First-principles data

| Crystal | Method | Remark | Reaction energy (each species adsorbed separately) [eV] |
|---|---|---|---|
| CHCCHCCCH* → CHCCCHCC* + H* on Ru(10-11) | optB88-vdW//rev-vdW-DF2 | not checked against measurements | 0.01 |